DFT results

SOGGA11 gives Cs2I6Mo (No. 164) a density of states within about 0.2 eV of the Fermi level of 0.574 states/eV per atom, a spin polarisation near the Fermi level of 99.98 % and a largest spin moment on one atom of 1.566 μB.

DFT (PBEsol) predicts that CuFePt6 (No. 123) has a density of states within about 0.2 eV of the Fermi level of 0.875 states/eV per atom, a spin polarisation near the Fermi level of -10.15 %, a largest spin moment on one atom of 3.135 μB, an orbital moment of the most magnetic element of 0.038 μB, a shear modulus (Hill average) of 93.92 GPa and a Young's modulus (Hill average) of 251.4 GPa.